Cd3S3Se2Sn2 (space group Imm2) by MACE-MPA-0 (machine-learned potential) -> cell volume per atom 30.8 Å³/atom
Mo3Se2S2Te2 (space group Cm), at 3 GPa by rVV10 (remark: doubtful) -> electron band mass 0.63 m_e